ordered SnS1.5Se0.5 [P3m1, no. 156], pressure: 1 GPa / GW (G0W0@LDA) / calculated VBM–CBM gap: 0.8 eV
Al2CuRh [Fm-3m, no. 225], +1.12% shear, axes [001] and [110] / MACE-MPA-0 (machine-learned potential) / ΔE vs. the undeformed cell: 0.485 meV per atom / τ: 1.045 GPa
CaCuNiP2 [I-4m2, no. 119] / BLYP / density of states N(E) averaged over approximately E_F ± 0.2 eV: 0.299 states/eV per atom
ZnTe [F-43m], +2.4% biaxial strain in the (001) plane / Stillinger-Weber (force field) / ΔE vs. the undeformed cell: 7.232 meV per atom / average in-plane stress (σ_xx + σ_yy)/2 (tensile > 0): 1.732 GPa
AlBMn6Sb [P-6, no. 174], NSP calculation / DFT (PBE) / calculated VBM–CBM gap: 0.0 eV
B2 CoTi [Pm-3m] / EAM (force field) (remark: without LO-TO splitting) / maximum zone-center phonon frequency (no LO-TO splitting): 269 cm-1
B6Nb3Ni20 [Fm-3m, no. 225] / DFT (PBE) / maximum site-projected spin moment: 0.000 μ_B
ordered Sn0.5Ge0.5Te [R3m, no. 160], under biaxial strain of +1% in the (0001) plane / DFT (PBEsol) / a-axis length: 4.338 Å / cell length c: 42.57 Å / ρ: 6.412 g/cc / mean nearest-neighbor separation: 2.966 Å / smallest first-neighbour distance of tellurium: 2.899 Å / d_max from Te to its first coordination shell: 3.255 Å
CaO9Pb2Zr3 [P4mm, no. 99], under biaxial strain of -0.5% in the (001) plane / DFT (PBEsol) / a-axis length: 4.068 Å / cell length c: 12.89 Å / ρ: 6.787 g/cc / mean nearest-neighbor separation: 2.112 Å / smallest first-neighbour distance of calcium: 2.392 Å / d_max from Ca to its first coordination shell: 2.392 Å
gallium selenide (GaSe), two-dimensional (2D) nanosheet, using the GaTe cell parameters / DFT (PBE) / IP: 5.6 eV
ordered In0.5Ga0.5S0.5Se0.5 [P3m1, no. 156], +2.4% (0001) biaxial strain, out-of-plane dimension fixed / r2SCAN+D4 / calculated smallest direct gap: 0.724 eV
CHf4N4Ti [R3m, no. 160], +1.5% strain along the [11-20] axis, no transverse cell relaxation / SevenNet-l3i5 (machine-learned potential) / ΔE vs. the undeformed cell: 3.181 meV per atom / uniaxial stress σ (positive in tension): 5.851 GPa
titanium diselenide (TiSe2), two-dimensional (2D) nanosheet / rVV10 (remark: doubtful) / electron work function: 5.4 eV
ordered Mg0.5Zn0.5S0.5Se0.5 [P3m1, no. 156], under biaxial strain of +2% in the (0001) plane / DFT (PBE) (remark: without LO-TO splitting) / maximum zone-center phonon frequency (no LO-TO splitting): 325 cm-1
Cl6Cs5Rb [P-3m1, no. 164] / HSE06@PBE / calculated VBM–CBM gap: 6.3 eV
PdPt4 [R-3m, no. 166], under biaxial strain of +0.8% in the (0001) plane / DFT (PBE) / lattice strain Δd/d_0 of the (0001) planes: -0.887 %